PbGe₃Se₄ in Pm, No. 6 by rev-vdW-DF2 → m_h* (harmonic average over directions) 0.426 m0
Ru11Rh in Amm2, +2.4% biaxial strain in the (010) plane by GFN1-xTB (tight binding) → total energy per atom referenced to zero strain 21.57 meV per atom, half-trace of the in-plane stress tensor (compression negative) 9.592 GPa
WMoSe₂Te₂ in P6̄m2, No. 187, -2.25% isotropic strain within the (0001) plane by PBE+D3(BJ) (remark: without LO-TO splitting) → highest-frequency Γ mode without LO–TO splitting 344 cm⁻¹
4H-BaRuO₃, +2% isotropic strain within the (0001) plane by GGA-PBEsol → unit-cell parameter a 5.789 Å, unit cell dimension c 9.326 Å, D_calc 7.029 g/cm^3, average nearest-neighbour interatomic distance 2.168 Å, shortest center-to-vertex distance in the O coordination polyhedron 1.989 Å, longest O bond length in the first coordination shell 1.992 Å; vs experimental value: unstrained BaRuO3 (4H, P63/mmc): a = 5.729, c = 9.5 Å
GaScBN₃ in P3m1, No. 156 by PET-OMAD-S (machine-learned potential) → formation enthalpy -0.8 eV/atom
Sr₂HfZrO₆ in P4/mmm, No. 123 by GW (G0W0@PBE) → calculated E_gap 5.0 eV
ordered Sn₀.₅Ge₂.₅N₄ in R3̄m, No. 166, -1.6% isotropic strain within the (112̄0) plane by r²SCAN → total energy per atom referenced to zero strain 10.11 meV per atom, half-trace of the in-plane stress tensor (compression negative) -9.171 GPa
InAlP2 in P-4m2, -3% uniaxial strain along [001], other dimensions held by MACE-MPA-0 (machine-learned potential) → wavenumber of the lowest-lying optical phonon at the Brillouin zone centre (negative if imaginary) 104.6 cm⁻¹
InGaPSb in P3m1, No. 156 by GGA-PBE → isotropic shear modulus μ (Hill approximation) 28.98 GPa, Young's modulus E in the Hill approximation 73.11 GPa, C11 94.23 GPa, C12 34.77 GPa, C13 22.52 GPa, C33 111.5 GPa
Ni4GeSi3 in R3, -1.5% biaxial strain in the (11-20) plane, other dimensions held by GGA-PBE → electronic density of states near the Fermi level (within about 0.2 eV) 0.323 states/eV per atom
CoAl₂ in P3̄m1, No. 164, at 8 GPa by GGA-PBEsol → electronic density of states near the Fermi level (within about 0.2 eV) 0.612 states/eV per atom, spin polarisation in the vicinity of the Fermi level 0.98 %, maximum spin magnetic moment on a single atom 0.354 Bohr magnetons
InS, 2D slab, uniaxial Δa/a_0 = -1.2%, with a the shortest lattice vector by GGA-PBEsol → electron affinity (EA) 4.5 eV
Sr₃Hf₃Al₁₆ in C2/m, No. 12, -1% isotropic strain within the (001) plane by GGA-PBE → longest Al bond length in the first coordination shell 3.342 Å, ε_zz (z normal to the (001) plane) 1.271 %
rock-salt LiBr by SCAN → Poisson's ratio ν_H in the Hill approximation 0.228, longitudinal sound speed in the polycrystalline material 3.940 km/s, transverse elastic wave velocity in the polycrystal 2.340 km/s, θ_D from elastic constants 281.4 K; vs experimental value: Poisson's ratio 0.255 (NaCl structure, polycrystal, 298 K, Voigt-Reuss-Hill average of single-crystal constants, from single-crystal elastic constants), longitudinal speed of sound 3.624 km/s (rock salt, 295 K, Hill average of single-crystal elastic constants, ultrasonic pulse), transverse speed of sound 2.072 km/s (NaCl structure, polycrystal, derived from elastic constants and density, VRH average), Debye temperature 247.8 K (rock salt, 300 K, from elastic constants, Hill average of room-temperature elastic constants)
Ba₂HfZrO₆ in P4/mmm, No. 123 by GGA-PBE → calculated min. direct gap 3.523 eV
Be in P6₃/mmc, No. 194 by r²SCAN → electronic density of states near the Fermi level (within about 0.2 eV) 0.064 states/eV per atom, structural energy difference ΔE relative to the bcc phase -100.8 meV per atom
HfCr₂Ta₃N₆ in Pmm2, No. 25, cell parameters taken from HfTi₂Ta₃N₆ by GGA-PBE → average nearest-neighbour interatomic distance 2.173 Å, average Cr-site bond length (6 nearest neighbors) 2.175 Å
simple cubic Sn by LAK → electronic density of states near the Fermi level (within about 0.4 eV) 0.584 states/eV per atom
RuNi₂Ga in Fm3̄m, No. 225 by PET-OMat-S (machine-learned potential) → wavenumber of the lowest-lying optical phonon at the Brillouin zone centre (negative if imaginary) 137.5 cm⁻¹
Mn2Co4SnSb in R-3m by LDA (VWN) (remark: doubtful) → electronic density of states near the Fermi level (within about 0.2 eV) 0.494 states/eV per atom, spin polarisation in the vicinity of the Fermi level 0.66 %
Zn₅Ga in P6̄m2, No. 187, uniaxial ε_[11̄00] = -4.5%, ε_⊥ = 0 by WC → uniaxial stress σ (positive in tension) -10.17 GPa
Sr₂HfSnO₆ in P4/mmm, No. 123 by GGA-PBE → D_calc 6.703 g/cm^3, average nearest-neighbour interatomic distance 2.224 Å, unit-cell parameter a 4.140 Å, unit cell dimension c 8.217 Å, average Sn-site bond length (6 nearest neighbors) 2.058 Å
TiNiAl₂ in Fm3̄m, No. 225, at 4.5 GPa by GGA-PBEsol (remark: doubtful) → maximum spin magnetic moment on a single atom 0.120 Bohr magnetons
ordered BaCl₀.₄Br₁.₆ in P4/n, No. 85 by PET-MAD-S 1.6 (machine-learned potential) → formation enthalpy -2.7 eV/atom